Calculated properties

zinc blende GaN with Sc on 25% of the cation sites, stress-free, one quasi-random Ga36Sc12N48 cell | DFT-r2SCAN | a: 4.593 angstrom
Ruddlesden-Popper Sr3Ti2O7 with 1 La for Sr and 1 Na for Sr in 2 formula units, lowest arrangement found, stress-free, space group P1, the ideal Ruddlesden-Popper cell's axes a ≤ b | r²SCAN+rVV10 (remark: not checked against measurements) | lattice constant a: 3.865 angstrom | lattice parameter b: 3.867 angstrom | c lattice parameter: 20.367 angstrom | V/Z: 152.18 Å3 | average inter-octahedral bond angle at the shared anions: 168.9 degrees | maximum angular distortion of the unit cell from 90°: 0.1 degrees